Simulation summary

ordered BaAu2Sn0.5Ge1.5 (space group P-4m2, #115) / r2SCAN / interband imaginary permittivity ε″ at 0.5 eV: 69 / interband imaginary permittivity ε″ at 0.75 eV: 29 / interband imaginary permittivity ε″ at 1 eV: 22 / interband imaginary permittivity ε″ at 1.25 eV: 20 / interband imaginary permittivity ε″ at 1.5 eV: 19 / interband imaginary permittivity ε″ at 2 eV: 11
La2Zn (space group C2/m, #12) / r2SCAN / interband imaginary permittivity ε″ at 0.5 eV: 110 / interband imaginary permittivity ε″ at 0.75 eV: 79 / interband imaginary permittivity ε″ at 1 eV: 56 / interband imaginary permittivity ε″ at 1.25 eV: 43 / interband imaginary permittivity ε″ at 1.5 eV: 32 / interband imaginary permittivity ε″ at 2 eV: 23
BaSn2As2 (space group R-3m, #166) / r2SCAN+rVV10 / interband imaginary permittivity ε″ at 0.5 eV: 2.5 / interband imaginary permittivity ε″ at 0.75 eV: 4.9 / interband imaginary permittivity ε″ at 1 eV: 7.5 / interband imaginary permittivity ε″ at 1.25 eV: 13 / interband imaginary permittivity ε″ at 1.5 eV: 15 / interband imaginary permittivity ε″ at 2 eV: 15
Zr3PtAl3Si2 (space group P-62m, #189) / r2SCAN / interband imaginary permittivity ε″ at 0.5 eV: 42 / interband imaginary permittivity ε″ at 0.75 eV: 36 / interband imaginary permittivity ε″ at 1 eV: 32 / interband imaginary permittivity ε″ at 1.25 eV: 26 / interband imaginary permittivity ε″ at 1.5 eV: 24 / interband imaginary permittivity ε″ at 2 eV: 25
Hf4Ru5Al (space group P4/mmm, #123) / r2SCAN / interband imaginary permittivity ε″ at 3 eV: 19 / interband imaginary permittivity ε″ at 5 eV: 13
Mg14AgSn (space group P4/mmm) / r2SCAN / interband imaginary permittivity ε″ at 3 eV: 3.8 / interband imaginary permittivity ε″ at 5 eV: 0.92
WRuPd (space group Cmcm) / r2SCAN / interband imaginary permittivity ε″ at 0.5 eV: 63 / interband imaginary permittivity ε″ at 0.75 eV: 50 / interband imaginary permittivity ε″ at 1 eV: 58 / interband imaginary permittivity ε″ at 1.25 eV: 48 / interband imaginary permittivity ε″ at 1.5 eV: 45 / interband imaginary permittivity ε″ at 2 eV: 37
PtCu2Zn4 (space group I4/mmm, #139) / r2SCAN / interband imaginary permittivity ε″ at 0.5 eV: 56 / interband imaginary permittivity ε″ at 0.75 eV: 66 / interband imaginary permittivity ε″ at 1 eV: 38 / interband imaginary permittivity ε″ at 1.25 eV: 26 / interband imaginary permittivity ε″ at 1.5 eV: 30 / interband imaginary permittivity ε″ at 2 eV: 18
YScCTe (space group P-3m1, #164) / r2SCAN / interband imaginary permittivity ε″ at 0.5 eV: 4.7 / interband imaginary permittivity ε″ at 0.75 eV: 1.0 / interband imaginary permittivity ε″ at 1 eV: 5.4 / interband imaginary permittivity ε″ at 1.25 eV: 8.3 / interband imaginary permittivity ε″ at 1.5 eV: 11 / interband imaginary permittivity ε″ at 2 eV: 11
Ir6Zn5Ge (space group Cmmm) / r2SCAN / interband imaginary permittivity ε″ at 3 eV: 12 / interband imaginary permittivity ε″ at 5 eV: 5.8
La3Si5 (space group Cmcm, #63) / r2SCAN / interband imaginary permittivity ε″ at 0.5 eV: 67 / interband imaginary permittivity ε″ at 0.75 eV: 38 / interband imaginary permittivity ε″ at 1 eV: 28 / interband imaginary permittivity ε″ at 1.25 eV: 24 / interband imaginary permittivity ε″ at 1.5 eV: 20 / interband imaginary permittivity ε″ at 2 eV: 15
Ca8NiAg2 (space group C2/m) / r2SCAN / interband imaginary permittivity ε″ at 3 eV: 2.6 / interband imaginary permittivity ε″ at 5 eV: 2.2
Ca2Ir3Ge (space group R-3m) / r2SCAN / interband imaginary permittivity ε″ at 0.5 eV: 66 / interband imaginary permittivity ε″ at 0.75 eV: 74 / interband imaginary permittivity ε″ at 1 eV: 44 / interband imaginary permittivity ε″ at 1.25 eV: 45 / interband imaginary permittivity ε″ at 1.5 eV: 37 / interband imaginary permittivity ε″ at 2 eV: 25
La2ZnIn8 (space group P4/mmm, #123) / r2SCAN / interband imaginary permittivity ε″ at 3 eV: 9.5 / interband imaginary permittivity ε″ at 5 eV: 5.6
Mg2NiZn (space group Imm2, #44) / r2SCAN / interband imaginary permittivity ε″ at 3 eV: 15 / interband imaginary permittivity ε″ at 5 eV: 3.9
SrIn (space group I4/mmm, #139) / r2SCAN / interband imaginary permittivity ε″ at 0.5 eV: 21 / interband imaginary permittivity ε″ at 0.75 eV: 31 / interband imaginary permittivity ε″ at 1 eV: 33 / interband imaginary permittivity ε″ at 1.25 eV: 41 / interband imaginary permittivity ε″ at 1.5 eV: 22 / interband imaginary permittivity ε″ at 2 eV: 16